{"compound": "orthorhombic Eu2Fe4AsP3", "space_group": "Amm2, No. 38", "method": "GGA-PBEsol", "computed E_gap [eV]": 0.00}